Compound; Space group; Functional; Volume [Å³ per atom]
Ir2UCaGe6; P4mm; PBE; 19.6